| crystal | symmetry | case | method | remark | computed band gap [eV] | experiment |
|---|---|---|---|---|---|---|
| CeCoC2 (010) surface | Cc, No. 9 | 5.2 Å thick layer | PBEsol | doubtful: the gap is so narrow that the bands may be crossed or inverted | 0.05 | - |
| alpha-TeO2 | P41212 | - | HSEsol | - | 4.01 | optical gap = 3.75 eV (α) |
| Li2CdSiTe4 | I-42m, No. 121 | - | SCAN | - | 1.62 | - |
| MoPtPd (010) surface | Imm2, No. 44 | 9.8 Å thick layer | HSE06 | - | 0.00 | - |
| Cu2NiAsS4 | I-42m, No. 121 | - | HSE06 | - | 0.00 | - |
| Fe4Co4PtNi (010) surface | Amm2, No. 38 | 5.4 Å thick layer | HSE06 | - | 0.00 | - |
| Ni2CuAl2 (11-20) surface | R3m, No. 160 | 9.3 Å thick layer | HSE03 | - | 0.00 | - |
| LaNiSb | P63/mmc | (11-20) surface, 10.9 Å film | LDA | - | 0.00 | - |
| Be2HgZn3S6 | C2 | (100) surface, 16.7 Å film | HSE06 | - | 3.21 | - |
| RbLiSnBr6 | P312, No. 149 | - | HSE06 | - | 3.16 | - |
| V4Ni2P3 (010) surface | Amm2, No. 38 | 20.9 Å thick layer | HSE06 | - | 0.00 | - |
| Lu3TeSe2H3 | R32 | - | SCAN+rVV10 | - | 1.76 | - |
| Ti2ZnAl3 | P6_3/mmc, No. 194 | - | HSE06 | - | 0.00 | - |
| SnCo3Ge2 | P6/mmm, No. 191 | - | HSE06 | - | 0.00 | - |
| MnFeCo4Ni4 | Pmm2 | - | r²SCAN | - | 0.00 | - |
| Ag2MnCr2S6 (110) surface | C2/m, No. 12 | 10.1 Å thick layer | r²SCAN | - | 0.55 | - |
| CsAuSe2S | C2/c, No. 15 | - | MS0 | - | 2.05 | - |
| Ba2Se3 | P-1 | (010) surface, 19.6 Å film | HSE06 | - | 2.25 | - |
| TiSnPtS6 | Cm, No. 8 | 2D sheet, 1 layer thick | r2SCAN+SOC | - | 1.11 | - |
| Rb2KCu3As2 | R-3m, No. 166 | - | HSE06 | - | 2.10 | - |
| CuAgSb2S4 | Pmn2_1, No. 31 | - | r2SCANh | - | 1.62 | - |
| Ta7Mo (100) surface | I4/mmm, No. 139 | 4.6 Å thick layer | HSE06 | - | 0.00 | - |
| Ti3V2C5 (010) surface | C2/m, No. 12 | 4.2 Å thick layer | PBEsol | - | 0.00 | - |
| MgZnIn | - | (11-20) film, about 9 Å thick, with Tl for the outermost In | HSE12+SOC | - | 0.00 | - |